transition state of the gas-phase reaction HfCpCl3 + B(OH)(OSiH3)2 → Hf(OB(OSiH3)2)Cl3 + CpH, singlet path; second reactant: a molecular model of boron's hydroxyl; surface modeled: silica by ωB97X-D3(BJ) (remark: another of the model's groups binds in the highest saddle, which may lie too low) → H-C distance (forming bond) 1.45 Å, H-C Mayer bond order (forming bond) 0.42